clean (110) surface of tantalum, surface Ta atom (bonded to 10 Ta, and to Ti of the adsorbate; 0.3 Å below the adsorbate-free surface's top heavy atom) beside the adsorbed product of the step TiCl3* → TiCl2* + Cl* (earlier: TiCl4 dissociates at its bond to Cl), coverage 0.81 per nm² by r2SCAN+rVV10 (remark: may be in another magnetic state; the product may have lower forms) -> shortest Ta-Ta bond distance 2.65 Å, largest bond length d(Ta–Ta) 3.27 Å, tantalum–titanium bond distance to the adsorbate 2.40 Å